A free-standing 2D crystal of ordered GaTe0.5Se0.5 was studied in LAK (remark: doubtful), where its electron affinity equals 3.30 eV.

Experiment gives CuInS2 (chalcopyrite, I-42d) an electron affinity of 4.04 eV. Within r2SCAN, a (110) slab of roquesite (copper indium sulfide) (5.9 Å slab) is found to have an electron affinity of 4.19 eV.

As measured, MoS2 (P63/mmc) has an electron affinity of 4 eV. Within PBE+D2, a free-standing 2D crystal of 3R-molybdenum(IV) sulfide (space group R3m) (number of layers: 2) (remark: doubtful) is found to have an electron affinity of 4.15 eV.

A free-standing 2D crystal of ordered In0.5Ga0.5S0.75Te0.25 (space group Cm) (1L) was studied in LDA, where its electron affinity equals 4.59 eV.

Measurements on GaSb (F-43m) find an electron affinity of 4.1 eV. A (10-10) slab of wurtzite gallium antimonide (space group P6_3mc) (7.5 Å slab) was studied in LDA, where its electron affinity equals 4.22 eV.

Within HSE06@PBE, a (010) slab of ordered Ba3Si0.5Ge0.5I2 (space group Fdd2) (3.6 Å slab) is found to have an electron affinity of 1.84 eV.

Within PBEsol, a (001) slab of lithium gallium oxide (space group P4_12_12) (8.0 Å slab) is found to have an electron affinity of 3.73 eV.

Within vdW-DF, a sheet of Mo2TeS3 (space group Cm) (1 layer) (remark: doubtful) is found to have an electron affinity of 3.63 eV.

A thin film exposing the (11-20) face of ordered Cd0.5Hg0.5S (t ≈ 8 Å, outermost S atoms replaced with Se) was studied in revPBE, where its electron affinity equals 4.21 eV.

The (11-20) surface of KBiS2 (space group R-3m) (12.3 Å film) was studied in HSE06@PBE, where its electron affinity equals 2.42 eV.

Experimentally, AlAs (F-43m) has an electron affinity of 3.5 eV (300 K). Within HSE06, a (110) slab of cubic aluminum arsenide (16.2 Å slab) is found to have an electron affinity of 4.07 eV.

A (11-20) slab of ordered AlP0.5Sb0.5 (space group P3m1) (12.3 Å slab) was studied in LAK, where its electron affinity equals 3.70 eV.

Within r2SCAN, a free-standing 2D crystal of gallium(III) nitride is found to have an electron affinity of 2.78 eV.

Within HSE06@PBE, a free-standing 2D crystal of ordered InTe0.5Se0.25S0.25 (space group Pm) (1L) (remark: doubtful) is found to have an electron affinity of 3.93 eV.

A (110) slab of zinc-blende Si0.5Ge0.5 (H-capped slab of thickness 7.9 Å) was studied in WC, where its electron affinity equals 3.41 eV.

Within PBE0@PBE, a (100) slab of ordered Sr0.5Ca0.5H2 (space group Pmn2_1) (7.5 Å slab) is found to have an electron affinity of 0.52 eV.

Within PBEsol, the (010) surface of Al5PAs3Sb (space group Cm) (8.1 Å film) is found to have an electron affinity of 4.30 eV.

The (11-20) surface of MnHgSeTe (space group P3m1) (8.8 Å film) was studied in PBEsol (remark: not the ground state), where its electron affinity equals 4.65 eV.

A free-standing 2D crystal of PtSnS4 (space group C2/m) (1L) was studied in LDA, where its electron affinity equals 5.17 eV.

Within PBEsol+D3(BJ), a (100) slab of BiSbSe3 (space group Pnma) (5.8 Å slab) is found to have an electron affinity of 4.39 eV.

The (11-20) surface of In3Ga2As5 (space group Cm) (6.3 Å film) was studied in PBEsol, where its electron affinity equals 4.65 eV.

Within r2SCAN, a (001) slab of magnesium metatitanate (space group C2/m) (6.4 Å slab) is found to have an electron affinity of 3.57 eV.

In experiments on CdTe (F-43m), the electron affinity is 4.28 eV (p-type). Within vdW-DF-C09, a (110) slab of zinc-blende cadmium telluride (7.0 Å slab) is found to have an electron affinity of 3.56 eV.

Within PBE, a (110) slab of Ca3BN3 (space group P4/mmm) (10.0 Å slab) is found to have an electron affinity of 1.39 eV.